Simulation summary

[HSE06 on r²SCAN geometries] CdTe (F-43m) with Cl replacing 3.12% of the Te atoms (4.5×10²⁰ cm⁻³), periodic array of neutral dopants, at the undoped r2SCAN+rVV10 lattice, no spin-orbit coupling (remark: this method missed its lab check; the sampled k-points may miss some valleys): optical (conductivity) effective mass of electrons = 0.357 m_0, unscreened free-carrier plasma energy = 1.32 eV
[TASK on r²SCAN geometries] ZnO (space group P6_3mc) doped with 8.8×10²⁰ cm⁻³ of Ge replacing 2.08% of the Zn atoms, periodic array of neutral dopants, at the undoped r2SCAN lattice, site symmetry 3m, no spin-orbit coupling (remark: the same calculation in HSE06 missed its lab check): optical (conductivity) effective mass of electrons = 0.507 m_0, unscreened free-carrier plasma energy = 2.19 eV
[TASK on r²SCAN geometries] BP:C (F-43m, [C] = 2.7×10²¹ cm⁻³, 6.25% of the B sublattice), periodic array of neutral dopants, at the undoped r2SCAN lattice, no spin-orbit coupling (remark: the same calculation in HSE06 missed its lab check): optical (conductivity) effective mass of electrons = 0.429 m_0, unscreened free-carrier plasma energy = 2.93 eV
[HSE06 on r²SCAN geometries] MgZnO2(Pmc21):Ce_Mg 12.5%, 2.6×10²¹ cm⁻³, ordered alloy, periodic array of neutral dopants, at the undoped r2SCAN lattice, no spin-orbit coupling (remark: this method missed its lab check): optical (conductivity) effective mass of electrons = 0.584 m_0, unscreened free-carrier plasma energy = 2.50 eV
[TASK on r²SCAN+rVV10 geometries] γ-InSe (R3m) doped with Br on 3.12% of the Se sites (5.3×10²⁰ cm⁻³), bulk layered crystal, periodic array of neutral dopants, site beside 3 In (in its layer's upper half, along z), at the undoped r2SCAN+rVV10 lattice, site symmetry 3m, no spin-orbit coupling (remark: the same calculation in HSE06 missed its lab check; another form is close in energy, and other methods may prefer it; the sampled k-points may miss some valleys): optical (conductivity) effective mass of electrons = 0.416 m_0, unscreened free-carrier plasma energy = 1.33 eV
[r2SCAN meta-GGA] Fd-3m diamond containing 2.8×10²¹ cm⁻³ of substitutional As (1.56% of all C sites), periodic array of neutral dopants, at the undoped r2SCAN lattice, no spin-orbit coupling (remark: the same calculation in HSE06 missed its lab check): optical (conductivity) effective mass of electrons = 0.463 m_0, unscreened free-carrier plasma energy = 2.87 eV
[LAK on r²SCAN+rVV10 geometries] HfS2 in space group P-3m1 doped to 3.1×10²⁰ cm⁻³ with Br on the S sublattice (1.04% of sites), bulk layered crystal, periodic array of neutral dopants, at the undoped r2SCAN+rVV10 lattice, no spin-orbit coupling (remark: the same calculation in HSE06 missed its lab check): optical (conductivity) effective mass of electrons = 0.720 m_0, unscreened free-carrier plasma energy = 0.771 eV
[r2SCAN meta-GGA] BAs:C (F-43m, [C] = 2.3×10²¹ cm⁻³, 6.25% of the B sublattice), periodic array of neutral dopants, at the undoped r2SCAN lattice, no spin-orbit coupling (remark: the same calculation in HSE06 missed its lab check; the band is ill-defined at some k-points): optical (conductivity) effective mass of electrons = 0.446 m_0, unscreened free-carrier plasma energy = 2.66 eV